formula & space group & case & method & remark & γ$_{surf}$ [J/m^2] \\
\hline
BaYPt2P2 & P-3m1 & (11-20) surface, 10.3 Å film & WC & doubtful: it includes the strain energy of another functional's geometry & 1.33 \\